rhombohedral Ho₆WO₁₂ (R3̄) by DFT-r2SCAN → Ho 5d electron count per atom (filled states) 1.2, DOS-weighted average of E − E_VBM over occupied Ho 5d states -2.34 eV, W 5d electron count per atom (filled states) 3.0, DOS-weighted average of E − E_VBM over occupied W 5d states -4.46 eV, O 2p electron count per atom (filled states) 4.9, DOS-weighted average of E − E_VBM over occupied O 2p states -1.88 eV
monoclinic La₂Fe₂Si₂N (C2/m) by DFT-r2SCAN → resistivity × MFP, worst axis 55.4 ×10⁻¹⁶ Ω m²
tetragonal Ti₃Co₅B₂ (P4/mbm) by DFT-r2SCAN → maximum sphere-projected spin moment 0.97 μ_B, energy of the most stable non-altermagnetic spin configuration with respect to the most stable altermagnetic one -12 meV per magnetic atom
orthorhombic LaRu₂IrB₂ (Cmmm) by DFT-r2SCAN → resistivity × MFP, worst axis 17.2 ×10⁻¹⁶ Ω m²
trigonal K₃NaCr₂Cl₉ (P3̄m1) by r2SCAN+U+rVV10 → calculated energy gap 0.28 eV
monoclinic Na₃Cr(AsO₄)(CO₃) (P2₁/m) by r2SCAN+U → formation energy from the elements -1.89 eV atom⁻¹
triclinic Mg₂ZnSi₂ (P1̄) by DFT-r2SCAN → Zn 3d contribution to N(EF) in states per eV per Zn atom 0.009, Si 3p contribution to N(EF) in states per eV per Si atom 0.20
cubic ScPdPtAl (F4̄3m) by DFT-r2SCAN → second-order elastic constant C11 189 GPa, second-order elastic constant C12 142 GPa, second-order elastic constant C44 55.2 GPa
orthorhombic SrCaAuN (Cmcm) by DFT-r2SCAN → second-order elastic constant C11 104 GPa, second-order elastic constant C12 31.2 GPa, second-order elastic constant C13 36.1 GPa, second-order elastic constant C22 80.0 GPa, second-order elastic constant C23 44.7 GPa, second-order elastic constant C33 114 GPa
orthorhombic Ca₂Ni₂Al (Immm) by DFT-r2SCAN → formation energy from the elements -0.28 eV atom⁻¹
monoclinic C₁₁H₇Cl₂NS (P2₁) by r2SCAN+rVV10 → ∂Eg/∂p -137 meV/GPa, calculated bandgap volume deformation potential αV 1.61 eV, calculated rate of change of the minimum vertical gap with the natural logarithm of volume 1.13 eV, bulk modulus B 11.7 GPa
tetragonal WPd₅Cu₄ (P4/mmm) by DFT-r2SCAN → mean Bader atomic volume of tungsten 14.3 Å³, mean Bader atomic volume of palladium 15.5 Å³, mean Bader atomic volume of copper 11.1 Å³